Simulation summary

monoclinic Mn$_2$O$_9$P$_2$Sr (C2)
functional: r2SCAN+U
shear modulus: 32 GPa
Young's modulus: 84 GPa

SrWN3 (P1)
functional: r2SCAN meta-GGA
shear modulus: 60 GPa
Young's modulus: 154 GPa

tetragonal MgS$_2$Zn (P$\bar{4}$m2)
functional: r2SCAN meta-GGA
shear modulus: 27 GPa
Young's modulus: 70 GPa

orthorhombic CsO$_3$V (Pbcm)
functional: r2SCAN+rVV10
shear modulus: 16 GPa
Young's modulus: 40 GPa

orthorhombic LiN$_3$Si$_2$ (Cmc2$_1$)
functional: r2SCAN meta-GGA
shear modulus: 132 GPa
Young's modulus: 314 GPa

rhombohedral LuO$_2$Rb (R$\bar{3}$m)
functional: r2SCAN meta-GGA
shear modulus: 58 GPa
Young's modulus: 144 GPa

orthorhombic CoCu$_2$O$_6$Te (I2$_1$2$_1$2$_1$)
functional: r2SCAN+U
shear modulus: 63 GPa
Young's modulus: 167 GPa

GeNbO4 (I41/amd)
functional: r2SCAN meta-GGA
shear modulus: 75 GPa
Young's modulus: 201 GPa

sodium vanadium jarosite (H$_6$NaO$_{14}$S$_2$V$_3$)
functional: r2SCAN+U
shear modulus: 39 GPa
Young's modulus: 97 GPa

Zn4TeSe2S (I-42m)
functional: r2SCAN+rVV10
shear modulus: 30 GPa
Young's modulus: 78 GPa

tetragonal AlPdSc$_2$ (P4/mmm)
functional: r2SCAN meta-GGA
shear modulus: 45 GPa
Young's modulus: 117 GPa

T2-MgAl2C2 (P-3m1)
functional: r2SCAN meta-GGA
shear modulus: 101 GPa
Young's modulus: 245 GPa